| Crystal | Symmetry | Case | Functional | Remark | Result |
|---|---|---|---|---|---|
| gaseous Y(tfac)3 | - | tfac: trifluoroacetylacetonato | PBE0-D3(BJ) | - | Y-O distance (centre to ligand) 2.247 Å; intrinsic atomic orbital charge on the central Y 1.47 e; Bader charge on the central Y 2.35 e |
| alpha-quartz SiO2 | P3_221, no. 154 | pair made of nitrogen substituting for oxygen and sulfur substituting for oxygen, defect charge 0, C1 point symmetry | r²SCAN | - | mean distance from N to 2 Si neighbours (for the defect's N) 1.683 Å; net spin moment 1 μB |
| Cu2O(100) with 5.6 bridging OH per 100 Å² (model for the native oxide on copper) | - | reaction AlMe3 → AlMe2* + Me* (AlMe3 = trimethylaluminium), 1.43 nm² slab cell, gas phase at 10 Pa | transition-state theory on optB88-vdW//r2SCAN+rVV10 | r2SCAN+rVV10 missed its lab check on sticking probabilities; the saddle covers only part of the step; with estimated vibrations | log10 of the rate constant of the reaction from the adsorbed state in s⁻¹ (250 °C) 2.3 |
| dissociation of gaseous Pt(CO) into Pt and CO | - | - | B2GP-PLYP-D3(BJ)//ωB97X-D3(BJ) | not checked against measurements; includes a large, rough spin-orbit shift; a ground state's spin is unsure | bond dissociation energy at 0 K 3.04 eV |
| polar Pca2_1 HfO2(111) slab between the (0001) faces of two ruthenium electrodes shorted together | - | 6 cation planes thick, hcp Ru strained to fit the film, abrupt single-domain model, polarization counted from cubic fluorite, polarized from bottom to top, with one O vacancy in the outermost layer at the top interface, one per 45 Å², neutral cell, planes counted from the interface that the polarization points away from | r2SCAN+rVV10 | not checked against measurements | density of states at the Fermi level in cation plane 1 0.11 per eV per cation; density of states at the Fermi level in cation plane 2 0.0055 per eV per cation; density of states at the Fermi level in cation plane 3 0.00028 per eV per cation; density of states at the Fermi level in cation plane 4 0.00049 per eV per cation; density of states at the Fermi level in cation plane 5 0.0094 per eV per cation; density of states at the Fermi level in cation plane 6 0.19 per eV per cation |
| isolated W adatom on 1 ML pseudomorphic Pd/W(110) | - | - | r2SCAN+rVV10 | the added element's arrangement is assumed | energy change on exchange with a surface atom -2.650 eV |
| clean Si(111)-2×2 with adatoms | - | reaction SiH3Cl(g) → SiH2Cl* + H* (dissociative adsorption; SiH2Cl goes to the Si rest atom and H to the Si adatom) at an adatom and the nearest rest atom (bare Si and bare Si), 1.54 nm² supercell | transition-state theory on rev-vdW-DF2//r2SCAN+rVV10 | r2SCAN+rVV10 missed its lab check on barriers | log10 of the rate constant of crossing the barrier in s⁻¹ (from the adsorbed state, 800 °C) 9.0; log10 of the rate constant of crossing the barrier in s⁻¹ (from the adsorbed state, 1000 °C) 9.3 |
| CH3C(CH)NC(CH3)O on Cu(111) | - | - | rev-vdW-DF2 | this method missed its lab check | formation energy (against CH4(g), NH3(g), H2O(g) and H2(g)) 5.53 eV |
| gas-phase reaction [GaCl2(OtBu)]2 → 2 GaCl2(OtBu) | - | - | a collision-limit estimate on ωB97M-V//PBE0-D3(BJ) | not checked against measurements | log10 of an upper bound on the high-pressure rate constant in s⁻¹ (200 °C) -6.6; log10 of an upper bound on the high-pressure rate constant in s⁻¹ (300 °C) -1.8; log10 of an upper bound on the high-pressure rate constant in s⁻¹ (400 °C) 1.6 |
| wurtzite AlN with Lu on 8.33% of the cation sites | - | (0001) film at -2% biaxial strain, one quasi-random Al44Lu4N48 cell | LDA | not checked against measurements | lattice constant a 3.077 Å; lattice constant c 5.048 Å |
| reaction Mo(CH2CHCH2)Cp(CO)2* → Mo(CH2CHCH2)(CO)2* + (Cp)* on Mo(110) precovered with 2.9 CH2CHCH2 per nm² | - | surface cell area 1.75 nm² | harmonic transition-state theory on RPBE//rev-vdW-DF2 | the layer rearranges into a higher form than its reference, and a lower one may exist; an adsorbed state may be short-lived; the search may have missed a lower arrangement of the layer; a lower path may have been missed; only an estimate, as no saddle converged; may be too fast, as any rise to the separated fragments isn't counted; DFT didn't follow the whole path; the reactant is unbound in this method, so this means little | log10 of the forward rate constant in s⁻¹ (200 °C) -7.8; log10 of the forward rate constant in s⁻¹ (300 °C) -3.8; log10 of the forward rate constant in s⁻¹ (400 °C) -1.0 |
| gas-phase unimolecular decomposition of the SOCl cation to SCl + O⁺ | - | - | ωB97M-V//ωB97X-D3(BJ) | not checked against measurements; unsure, as CCSD(T) disagrees | dissociation energy at 0 K 9.06 eV |
| single Cr atom on free-standing graphene with a three-atom vacancy | - | - | RPBE on r2SCAN+rVV10 geometries | the same calculation in r2SCAN+rVV10 missed its lab check | binding energy (at its deepest site, against the free atom, positive if bound) 5.04 eV; energy relative to an adatom on the pristine sheet (at its deepest site) -5.09 eV |
| YAG (Al5Y3O12) | - | silicon interstitial defect | r2SCAN with HSE06 band edges | a lower state may be missing; an unsure finite-size correction; such peaks were too low in GaN | emission peak if radiative (hole capture at charge +2) 1.93 eV |
| amorphous TiO2 with 4.1 OH per nm² | - | reaction O-H* + Mo(cht)(CO)3 → O-Mo(CO)3(cht·H)* (Mo(cht)(CO)3 = tricarbonyl(cycloheptatriene)molybdenum), 1.46 nm² cell | r2SCAN+rVV10 | one patch of a glass that a learned potential made | length of the new H-C bond in the product 1.09 Å; length of the new Mo-O bond in the product 2.10 Å |
| Ir(EtCp)(COD)/H2O thermal ALD process for Ir on Ir(111) | - | doses: 10 Pa for 2 s then 100 Pa for 10 s, with 5 s purges, cod: 1,5-cyclooctadiene | a mean-field microkinetic model on rev-vdW-DF2 (worse than guessing on published processes) | this model missed its lab check; the model has no sink for the precursor's carbon, so any that stays limits growth; no sign that the precursor is stable; the precursor may go on decomposing, so the real window may end far lower; the film may be impure | highest temperature of the ALD window (scanned from 50 to 400 °C) 400 °C |
| structurally rearranged, initially clean (001) face of monoclinic HfO2 that has adsorbed 11.4 HCl molecules per square nanometer | - | 1.05 nm² surface cell | r2SCAN+rVV10 | a rebuilt layer, which a real surface needn't reach; from a provisional projection | mean Cl-Hf ICOHP (added Cl bonded to 1 Hf) -4.95 eV; mean Cl-Hf bond order ICOBI (added Cl bonded to 1 Hf) 0.83 |
| NiSi | Pnma, no. 62 | MnP-type, b < a < c, uniaxial tension along [010], all other stress components relaxed | r²SCAN | - | lowest phonon frequency (over a small supercell's wavevectors without the translations, negative if imaginary, at 15.8% tensile strain) 2.15 THz |
| gas-phase dissociative ionization e⁻ + GeMe3(NSi2H6) → GeMe2(NSi2H6) + CH3⁺ + 2 e⁻ | - | - | ωB97M-V//ωB97X-D3(BJ) | not checked against measurements | thermochemical threshold energy at 0 K 13.16 eV |
| the reaction AlClF* → AlCl* + F* on Al/Co-terminated CoAl(110) | - | - | optB88-vdW//rev-vdW-DF2 | this method puts whole depositions too far uphill | reaction energy (each species adsorbed separately) 0.52 eV |
| AlTi | P4/mmm, no. 123 | slip by 1/2[10-1] on the (111) plane | PBEsol on r2SCAN geometries | not checked against measurements | unstable stacking fault energy (also relaxed sideways) 742 mJ/m² |
| Mo5Ge3 | I4/mcm | r2SCAN structure | LAK + Boltzmann transport with a constant relaxation time | the same calculation in r2SCAN missed its lab check on Hall coefficients for a constant mean free path | ordinary weak-field Hall coefficient at 295 K (negative if electron-like) (field along a) -3.52 ×10⁻¹⁰ m³/C; ordinary weak-field Hall coefficient at 295 K (negative if electron-like) (field along c) 3.08 ×10⁻¹⁰ m³/C; ordinary weak-field Hall coefficient at 295 K (negative if electron-like) (averaged over directions) -1.32 ×10⁻¹⁰ m³/C |
| CH3C(C)C(C)CH* → CH2C(C)C(C)CH* + H* on Ru(10-11) | - | - | RPBE//rev-vdW-DF2 | - | activation barrier from the adsorbed reactant 0.72 eV |
| cubic zinc-blende GaN with 25% of the cations substituted by Zn and 25% by Si | - | unstressed, disorder represented by a single Ga24Zn12Si12N48 quasirandom cell | r2SCAN+rVV10 | not checked against measurements | energy relative to the wurtzite phase -0.6 meV per formula unit |
| amorphous In-Ga-Zn oxide (In:Ga:Zn = 3:2:1) | - | In atom (bonded to 5 O; to 4 O without the defect; 2.76 Å from the defect) at interstitial H (charge -1; as a hydroxyl; nearest metals Ga at 2.4 Å, In at 2.8 Å, In at 2.9 Å, In at 3.1 Å and Ga at 3.1 Å) | r²SCAN | such values missed their lab check, which had only other elements; a learned potential made the glass; metals trap two of the electrons, and in HSE06 such forms are almost never as stable as charge +1; includes a lasting rearrangement of the glass; the sign means little, as η is near 1 | quadrupole coupling C_Q of ¹¹⁵In 209 MHz; field-gradient asymmetry η 0.96 |
| single As dopant replacing a host atom 4.0 Å under the Rh(110) surface | - | - | BEEF-vdW on rescaled rev-vdW-DF2 geometries | the same calculation in rev-vdW-DF2 missed its lab check on pure metals | substitution energy (As taken from gaseous AsH3 minus 3/2 H2, Rh returned to solid Rh) -0.97 eV; segregation energy (from the like site 5.2 Å deep, negative if this site is favored) -0.03 eV |
| dissociation of aqueous [TaF2(OH)3(H2O)] into H⁺ and [TaF2(OH)4]⁻ | - | - | ωB97M-V/SMD//B3LYP-D4 with 12 explicit outer waters | this method missed its lab check; the method's mean absolute error on like measurements is 1.6 log units | pKa at 25 °C 5.5; standard Gibbs energy of reaction at 25 °C 31.3 kJ/mol |
| zinc-blende SiGe | F-43m | Cr migration by the interstitial mechanism, an ordered alloy, path: the lowest for long-range travel, charge +1 | PBEsol | a rival form or path lies close; not checked against measurements | lowest principal value of the saddle's elastic dipole less the ground state's orientation average (positive if it expands the crystal) 1.4 eV; middle principal value of the saddle's elastic dipole less the ground state's orientation average (positive if it expands the crystal) 3.8 eV; highest principal value of the saddle's elastic dipole less the ground state's orientation average (positive if it expands the crystal) 3.8 eV |
| Al0.5Ga0.5N coherently grown on (0001)-oriented GaN | - | N atom (bonded to 4 Ga at 1.94 to 1.95 Å; 1.0 Å into the GaN from the interface at the N face (000-1) of GaN) in a stack | HSE06 ΔSCF | atoms' shifts narrowly missed their lab check; one small model of the interface; the alloy is an ordered stand-in | core-level N 1s binding-energy shift (relative to the mean line inside the GaN) -0.11 eV |
| gaseous MnMe(CO)4 | - | name: tetracarbonyl(methyl)manganese | r2SCAN-D4//ωB97X-D3(BJ) | not checked against measurements | vertical ionization energy 8.69 eV; vertical electron affinity 1.91 eV; adiabatic electron affinity 2.33 eV; anion vertical detachment energy 2.59 eV |
| ZrO2 in the amorphous state | - | reaction Zr-O + H2 → Zr-H + H-O of one molecule with one Zr-O bond, before the molecule approaches the Zr of one ZrO7 unit, at a typical 2.02 Å bond whose leaving O is shared by 3 Zr at 107° and 145° to it | r2SCAN+rVV10 | a learned potential made the glass | Bader charge of the attacked Zr 2.66 e; Bader charge of the leaving O -1.30 e |
| aqueous conversion of [Cu(C4H4O6)(H2O)2]⁻ (roughly seesaw, singlet, ligand bound by 2 alcohol OH, protonated at coordinated alcohol O ×2) to [Cu(C4H4O6)(H2O)2]⁻ (seesaw, singlet, ligand bound by 1 alcohol OH and 1 carboxyl O, protonated at alcohol O and coordinated alcohol O) | - | ligand, in any protonation state: L-tartrate | LC-ωPBE-D3(BJ)/SMD//B3LYP-D4 with no outer waters | not checked against measurements | standard Gibbs energy change at 25 °C -2.6 kJ/mol |